Calculated properties

r2SCAN gives Zn2SiO4-II (remark: without LO-TO splitting) a top optical phonon of 925 cm⁻¹.